## α-cristobalite SiO2(101) with 4.9 single silanols per nm², reaction O-ZnMe* + O3 → O-Zn(OOOMe)* (oxidant's insertion; following O-H* + ZnMe2 → O-ZnMe* + CH4; the grafted Zn is bonded to one O of the surface), 1.63 nm² cell
r²SCAN+rVV10 results
remark: not checked against measurements; its electronic state is in doubt; the surface has already gained unpaired spins
pre-reaction adsorption energy, negative when bound: -0.99 eV

## Si [Fd-3m], Tl on Si's site at the 90° Shockley partial, Burgers vector 1/6⟨112⟩, line along ⟨110⟩, glide plane (111), core structure: glide set, with the double-period reconstruction, one defect per 15.4 Å of line
HSE06 on r²SCAN geometries results
remark: the same calculation in r2SCAN missed its lab check
dislocation binding energy for a Fermi level 0.09 eV above the valence band maximum, positive if attractive: 0.80 eV
dislocation binding energy for a Fermi level 0.97 eV above the valence band maximum, positive if attractive: 0.79 eV

## O2* cracking to 2 atomic O* on a HfN(100) slab with an Hf/N mixed termination
harmonic transition-state theory on optB88-vdW//rev-vdW-DF2 results
remark: the same calculation in rev-vdW-DF2 missed its lab check on barriers; no saddle was found on the path
200 °C forward rate constant, log10(k/s⁻¹): 13.0
300 °C forward rate constant, log10(k/s⁻¹): 13.1
400 °C forward rate constant, log10(k/s⁻¹): 13.1
log10 of the reverse rate coefficient in s⁻¹ per surface site at 300 °C, for unit coverages of the reacting species: -15.9
reactive sticking coefficient at 300 °C (log10): 0.0

## hexagonal tantalum(III) nitride [P-62m, hexagonal], interstitial S atom (S_i), S takes a site of N and pushes that atom out, under 1 bar of S2, if no compound forms
PBEsol on rescaled r²SCAN geometries results
remark: not checked against measurements; the small cell strains the interstitial, raising its energy
log₁₀ solubility of S (S/host atomic ratio) at 100 °C: -53.2
log₁₀ solubility of S (S/host atomic ratio) at 400 °C: -31.7
log₁₀ solubility of S (S/host atomic ratio) at 800 °C: -21.7

## pristine (1-102) face of the α polymorph of Al2O3, ordered monolayer of the alcohol C12H26O (R-OH → RO* + H*, R = dodecyl, H* on a surface anion), 2.74 molecules per nm², 2 per cell
rev-vdW-DF2 results
remark: this kind of calculation missed its lab check; such changes were mostly too negative
work function change upon coating (vacuum level shift, no band bending): -0.69 eV

## Ir(111), with a quarter layer of O in fcc hollows (2×2), after adsorbing 11.8 F per nm², reaction F(g) → F(surface), 1.02 nm² cell
RPBE//r²SCAN+rVV10 results
remark: r2SCAN+rVV10 missed its lab check; a rebuilt layer, which a real surface needn't reach; r2SCAN+rVV10's magnetism here may be an artefact
coverage-averaged reaction energy, 0 → this coverage: -2.80 eV

## an As vacancy with added H near the interface of Al2O3 on In-terminated InAs(001), 2.0 Å into the InAs from interface 1, the upper cation-terminated (001) face of InAs against Al2O3
HSE06 results
remark: one site in one model; a nearby site is lower; a lower state of another sort isn't counted; includes a wider rearrangement of the stack; the defect moves or rebonds away from this site; its depth differs with its charge; not checked against measurements
energy released on binding a free H atom, with the defect in charge state +1 both before and after: 1.04 eV
energy released on binding a free H atom with the Fermi level at the bottom of the InAs conduction band: 1.59 eV

## tetragonal strontium titanium trioxide, H-Al pair (H_i–Al_Ti), charge 0, C1 but nearly Cs symmetry, local vibrational mode: the highest of 3, mainly a stretch of O-H
RPBE at r²SCAN's lattice results
remark: the perfect host has unstable modes in r2SCAN
wave number within the harmonic approximation: 3459 cm⁻¹

## β-Si3N4(0001) surface terminated with 6.0 NH2 and 6.0 NH per nm², band of the antisymmetric Si-N stretch of NH bonded to two Si (one mode per cell) at the reacting site after the step Ru(dmbd)(CO)3 → Ru(dmbd)(CO)2* + CO (dmbd = 2,3-dimethylbutadiene), 1.5 nm² cell
r²SCAN+rVV10 results
remark: not checked against measurements; the product may have lower forms
integrated IR absorption intensity per cell, polarised along the surface normal: 0.1 km/mol

## the gas-phase reaction AlMeCl2 + HF → AlMeFCl + HCl
PBE0-D3(BJ) results
ΔrS(298 K, 1 bar): 2 J/(mol K)

## interstitial O impurity in the subsurface of Rh(211) (stepped), the most weakly bound atom of an adsorbed layer of 5.6 O atoms/nm² (4 per cell), with the others left on the surface, most stable site up to 2.15 Å deep
rev-vdW-DF2 results
O z-coordinate relative to the top atoms of the clean slab (positive towards vacuum): -2.56 angstrom
minimum O–Rh interatomic distance: 1.96 angstrom
distance d_O–O to the nearest neighbouring O of the overlayer: 3.88 angstrom
Bader charge on O: -0.81 e

## short-circuited Co/wz-Al0.75Y0.25N/Co heterostructure with all layers (0001)-oriented, 8 cation planes thick, ordered alloy with zigzag chains of the rarer cation, hcp Co strained to fit the film, abrupt single-domain model
PBEsol with a finer k-mesh on r²SCAN+rVV10 geometries results
remark: the same calculation in HSE06 missed its lab check
electron barrier height for polarization directed away from the interface: 1.10 eV
Φ_n (P pointing toward the interface): 1.35 eV
Schottky barrier for holes Φ_Bp (P away from the contact): 1.62 eV
φ_Bp at the interface where P points from the film into the electrode: 1.37 eV

## the gas-phase oxidative addition Ir(CH2CHCH2)(CO)3 + SiH4 → IrH(CH2CHCH2)(SiH3)(CO)3
ωB97X-D3(BJ) results
Si···H distance for the cleaved bond in the product: 2.61 angstrom
MBO of the broken Si–H bond in the product: 0.10
Ir–Si internuclear separation for the product's new bond: 2.40 angstrom
Mayer bond order (MBO) of the newly formed Ir–Si bond in the product: 0.75
Ir–H internuclear separation for the product's new bond: 1.62 angstrom
Mayer bond order (MBO) of the newly formed Ir–H bond in the product: 0.76

## diamond-cubic Ge [Fd-3m], interstitial Ti, at the measured lattice, charge +1, spin 3/2, about Td symmetry, nucleus: Ge with 4 Ge at 2.43 to 2.45 Å, 5.0 Å from the atom with the most spin, mean of 4 alike
PBEsol on HSE06 geometries results
integrated spin magnetization in the atom's Voronoi volume: 0.011 electrons

## bare monoclinic ZrO2(-111), surface Zr atom (bonded to 6 O, and to N of the adsorbate; 0.8 Å below the adsorbate-free surface's top heavy atom; one of 2 alike) beside intact adsorbed SiH2(NHtBu)2, coverage 0.75 per nm²
r²SCAN on r²SCAN+rVV10 geometries results
Zr Bader charge (ground state): 2.63 e
Zr Bader charge (core-hole state, incl. hole charge): 2.65 e
initial-state Zr 3d5/2 CLS range over like atoms (max − min): 0.10 eV

## surface step NiCl2* + B* → NiCl* + BCl* on the (111) face of nickel
r²SCAN+rVV10//rev-vdW-DF2 results
remark: this method puts whole depositions too far uphill
ΔE of reaction with adsorbates at infinite separation: -0.13 eV